Calculated properties

1. La2O2Bi2Se3S, 2D slab: DFT-PBE (remark: doubtful: the cell and its end members may not have kept one structure) energy of mixing from LaOBiS2 and LaOBiSe2 as such sheets -9.293 meV/atom